* tetragonal Pd5Sc4Sr (001) (space group P4/mmm, tetragonal): r2SCAN (remark: on (001), next to Pd, Sc and Sr) energy of H2's fragments side by side in r2SCAN -0.71 eV
* triclinic CdGe2O5 (space group P-1, triclinic): r2SCAN volume 11.3 Å³/atom
* LaPt2Al2 (space group P4/nmm), (103) surface: r2SCAN surface energy 1.28 J/m2
* tetragonal Zn4Ir2Pr (space group I4/mmm, tetragonal): r2SCAN energy of formation -0.38 eV/atom
* rhombohedral WIn6O12 (space group R-3, rhombohedral): HSE06 complexity factor of the electrons in HSE06 1, electron mass in HSE06, in the lightest direction 0.28 mₑ, electron mass in HSE06, in the heaviest direction 0.30 mₑ, least vertical distance from the electrons' band to the next, near its edge, in HSE06 0.85 eV, assured complexity factor of the electrons in HSE06 1, assured density-of-states mass of the electrons in HSE06 0.28 mₑ
* trigonal V2ScK2RbO8 (space group P-3m1, trigonal): r²SCAN+rVV10 electrons' distance to the next band at their edge 0.00 eV, holes' least distance to the next band, among the states near their edge 0.00 eV, hole mass in the lightest direction 2.90 mₑ, hole mass in the heaviest direction 2.97 mₑ, distance from the holes' edge to the other spin's 0.00 eV, holes' distance to the next band at their edge 0.31 eV
* monoclinic Ga2S5 (111) (space group C2/m, monoclinic): r²SCAN+rVV10 (remark: perhaps lowered by a distortion) surface energy 0.20 J/m2
* ScAsTe (space group P4/nmm): r²SCAN+rVV10 density 6.22 g/cm³, energy above competing phases 40 meV/atom, cohesive energy 4.38 eV/atom, states at Fermi level 0.31 per eV per atom
* tetragonal CuTi2Sb3 (110) (space group P-4m2, tetragonal): BEEF-vdW, on RPBE's structures adsorption energy of H by BEEF-vdW -0.35 eV
* monoclinic Ti4CaSr3O12 (010) (space group Pm, monoclinic), on: cation: r2SCAN adsorption energy of NH3 on a metal or metalloid ion -1.04 eV
* monoclinic InCu2Se3 (010) (space group Cc, monoclinic): r2SCAN (remark: on the CuInSe2 side of (010), next to In and Se) barrier to splitting gaseous H2 in r2SCAN 0.908 eV, transition-state energy for splitting H2 in r2SCAN 0.91 eV, energy of H2's fragments side by side in r2SCAN 0.25 eV
* wurtz-kesterite ZnCu2SiS4: r2SCAN (remark: no self-trapped carrier was found) hole self-trapping energy 0.00 eV
* orthorhombic Pd5V (space group Cmmm, orthorhombic): r2SCAN energy of formation -0.23 eV/atom
* monoclinic HgAg2S2 (space group C2/m, monoclinic): r²SCAN+rVV10 shear modulus 11 GPa, Young's modulus 29 GPa
* triclinic PbK2O2 (space group P-1, triclinic): HSE06 calculated least direct gap 2.73 eV
* LaPd2Al2 (space group P4/nmm), (112) surface: r²SCAN+rVV10 work function 3.74 eV